First-principles data

first intermediate in the aqueous oxidation of the Ge-H bond of GeF3-H by peracetic acid, 3 further explicit waters, etchant at 1 mol/L, multistep oxidation; at this point: adduct | B3LYP-D4/C-PCM | length of the Ge–H bond to the leaving group 1.520 Å | new-bond length d(Ge–O) 1.869 Å | ∠(new bond, bond to LG) 123 degrees
gaseous GeH3(NHMe)⁺, doublet, cation of: (methylamino)germane | ωB97X-D3(BJ) | center-to-ligand Ge-H separation 1.520 Å | Ge–N separation 1.961 Å | smallest H–Ge–H bond angle 115 degrees | widest H–Ge–H angle 117 degrees | θ_min(H–Ge–N) 101 degrees | maximum H–Ge–N valence angle 102 degrees
gaseous GeH, name: germylidyne radical | ωB97X-D3(BJ) | Ge–H separation 1.594 Å